First-principles data

| Compound | Symmetry | Case | Functional | Remark | Directionally averaged hole effective mass (harmonic mean) [m₀] |
|---|---|---|---|---|---|
| skippenite (Bi2Se2Te) | R-3m | uniaxially strained by +3.6% along [0001] | rev-vdW-DF2 | doubtful: two programs disagree under rev-vdW-DF2 | 0.281 |